r2SCAN+rVV10 predicts that ordered Cr2Se1.5S1.5 (Cmc21) has a shear modulus of 48 GPa and an elastic modulus (E) of 116 GPa.

r²SCAN predicts that Mn5ZnN2 (Cmmm) has a shear modulus of 79 GPa and an elastic modulus (E) of 192 GPa.

r²SCAN predicts that hexagonal Laves phase FeBe2 has a shear modulus of 157 GPa and an elastic modulus (E) of 351 GPa.

r²SCAN gives Ta6AlBi (F4132) a shear modulus of 48 GPa and an elastic modulus (E) of 131 GPa.

r2SCAN+rVV10 predicts that TbMnAsTe (Pmmn) has a shear modulus of 36 GPa and an elastic modulus (E) of 90 GPa.

r2SCAN+U predicts that Be4NiO5 (Pmn21) has a shear modulus of 145.5 GPa and an elastic modulus (E) of 357 GPa.

r2SCAN+U gives BiFe2SbO6 (Cmc21) a shear modulus of 33 GPa and an elastic modulus (E) of 82 GPa.

r²SCAN predicts that Na2NiBr4 (Pbam) has a shear modulus of 12 GPa and an elastic modulus (E) of 32 GPa.